First-principles data

single adatom of Cu on Al(111) with one quarter of its top-layer sites taken by Ge
functional: transition-state theory on PBEsol with r²SCAN+rVV10's prefactor
remark: not checked against measurements; the adatom is metastable, as it's lower once it enters or rearranges the surface; the added element's arrangement is assumed; only a scale, as the barrier is under 3 kT
rate per path of exchange with a surface atom (100 °C): 1.4e+11 s⁻¹
rate per path of exchange with a surface atom (250 °C): 3.3e+11 s⁻¹
rate per path of exchange with a surface atom (400 °C): 5.3e+11 s⁻¹

a single Al adatom on Ag(111) under 3% of biaxial tension
functional: transition-state theory on RPBE with r²SCAN+rVV10's prefactor
remark: not checked against measurements; the prefactor is assumed, and may be tenfold off
rate per path of exchange with a surface atom (25 °C): 4.7e+08 s⁻¹
rate per path of exchange with a surface atom (100 °C): 2.7e+09 s⁻¹
rate per path of exchange with a surface atom (250 °C): 2e+10 s⁻¹
rate per path of exchange with a surface atom (400 °C): 6e+10 s⁻¹

a single Ti adatom on Au(100)
functional: transition-state theory on r²SCAN+rVV10
remark: this method missed its lab check on barriers; the adatom is metastable, as it's lower once it enters or rearranges the surface; functionals disagree on its spin; the prefactor is assumed, and may be tenfold off
rate per path of exchange with a surface atom (25 °C): 1.7e+10 s⁻¹
rate per path of exchange with a surface atom (100 °C): 5.4e+10 s⁻¹
rate per path of exchange with a surface atom (250 °C): 2e+11 s⁻¹

lone Ti ad-atom on Pt(100)
functional: transition-state theory on RPBE with r²SCAN+rVV10's prefactor
remark: the same calculation in r2SCAN+rVV10 missed its lab check on barriers; the adatom is metastable, as it's lower once it enters or rearranges the surface; the prefactor is assumed, and may be tenfold off
rate per path of exchange with a surface atom (25 °C): 1.3e+06 s⁻¹
rate per path of exchange with a surface atom (100 °C): 2.7e+07 s⁻¹
rate per path of exchange with a surface atom (250 °C): 8.1e+08 s⁻¹
rate per path of exchange with a surface atom (400 °C): 5.4e+09 s⁻¹

lone Bi ad-atom on Pd(100)
functional: transition-state theory on PBEsol
remark: the same calculation in r2SCAN+rVV10 missed its lab check on barriers; the prefactor is assumed, and may be tenfold off
rate per path of exchange with a surface atom (25 °C): 9.2e-09 s⁻¹
rate per path of exchange with a surface atom (100 °C): 0.00011 s⁻¹
rate per path of exchange with a surface atom (250 °C): 5.2 s⁻¹
rate per path of exchange with a surface atom (400 °C): 2000 s⁻¹

lone Bi ad-atom on Cu(100)
functional: transition-state theory on r²SCAN+rVV10
remark: this method missed its lab check on barriers; the prefactor is assumed, and may be tenfold off
rate per path of exchange with a surface atom (25 °C): 3.6e-06 s⁻¹
rate per path of exchange with a surface atom (100 °C): 0.013 s⁻¹
rate per path of exchange with a surface atom (250 °C): 140 s⁻¹
rate per path of exchange with a surface atom (400 °C): 25000 s⁻¹

single adatom of W on the Ir(111) substrate capped with one pseudomorphic Pt layer
functional: transition-state theory on r²SCAN+rVV10
remark: not checked against measurements; the added element's arrangement is assumed; the prefactor is assumed, and may be tenfold off
rate per path of exchange with a surface atom (25 °C): 24 s⁻¹
rate per path of exchange with a surface atom (100 °C): 5900 s⁻¹
rate per path of exchange with a surface atom (250 °C): 3.4e+06 s⁻¹
rate per path of exchange with a surface atom (400 °C): 1.2e+08 s⁻¹

a single Hf adatom on Mo(100)
functional: transition-state theory on r²SCAN+rVV10 with PBEsol's prefactor
remark: this method missed its lab check on barriers; probably depends on the cell's size; the slab's magnetism may be an artefact; the prefactor is assumed, and may be tenfold off
rate per path of exchange with a surface atom (25 °C): 1.5e-13 s⁻¹
rate per path of exchange with a surface atom (100 °C): 1.7e-08 s⁻¹
rate per path of exchange with a surface atom (250 °C): 0.010 s⁻¹
rate per path of exchange with a surface atom (400 °C): 16 s⁻¹